crystal & system & method & Al–P(leaving group) Wiberg bond index & q_IAO(central Al) [e] & IAO charge on the leaving P [e] & Wiberg bond index of the forming Al–O bond \\
\hline
the second transition state in the aqueous oxidation of the Al-P bond of AlCl2(H2O)-PH2 (a cluster model of AlP) by H2O2 & 3 further explicit waters, etchant at 1 mol/L, multistep oxidation; at this point: Al-O forms & ωB97M-V/SMD//B3LYP-D4 & 0.46 & 1.09 & 0.22 & 0.08 \\